DFT results

formula  system  theory  remark  result
amorphous SiO2 with 4.1 OH per nm²  reaction O-[C3H9Si]* + Ni(dmap)2 → O-Ni(dmap)* + [C3H9Si]dmap (Ni(dmap)2 = bis(1-dimethylamino-2-propoxo)nickel) at a full inhibitor layer of (dimethylamino)trimethylsilane (bound by SiMe3(NMe2) + H* → SiC3H9* + C2H7N; 2.8 per nm²), 1.45 nm² cell  optB88-vdW//r²SCAN+rVV10  not checked against measurements; a higher saddle may lie on the way; one patch of a glass that a learned potential made; the slab has a lower form  transition-state energy (relative to the separated reactants) 1.84 eV
OH-terminated amorphous HfO₂ (6.7 OH nm⁻²)  (cyclopentadienyl)tris(dimethylamido)zirconium adsorbed on a full inhibitor layer of butanethiol (bound by BuSH + OH* → C4H9S* + H2O; 3.3 per nm²), A = 1.19 nm² per cell  transition-state theory on r²SCAN+rVV10  not checked against measurements; one patch of a glass that a learned potential made; with estimated vibrations  Arrhenius activation energy of molecular desorption (250 °C) 0.69 eV; log10 of the prefactor of molecular desorption in s⁻¹ (250 °C) 19.0; log10 of the rate constant of molecular desorption in s⁻¹ (150 °C) 10.7; log10 of the rate constant of molecular desorption in s⁻¹ (250 °C) 12.3
wurtzite CoO(0001) with 5.7 bridging OH per nm² (a model of cobalt's native oxide)  reaction O-H* + HfCp2Me2 → O-Hf(C5H5)2Me* + CH4 (HfCp2Me2 = bis(cyclopentadienyl)dimethylhafnium), 1.40 nm² cell  HSE06-D3(BJ)//r²SCAN+rVV10  r2SCAN+rVV10 missed its lab check on barriers; an approximate top, which may be no true saddle; the saddle covers only part of the step  activation barrier (from the adsorbed state) 0.51 eV; transition-state energy (relative to the separated reactants) -0.36 eV
clean molybdenum (110) surface  tricarbonyl(cycloheptatriene)molybdenum adsorbed on a full inhibitor layer of acetic acid (bound by AcOH → C2H3O* + O* + ½ H2; 3.9 per nm²), less one molecule per cell,, surface cell area 1.54 nm², p = 10 Pa  transition-state theory on rev-vdW-DF2//r²SCAN+rVV10  not checked against measurements; with estimated vibrations  log10 of the equilibrium fractional coverage by the intact molecule, ignoring reactions (250 °C) -1.9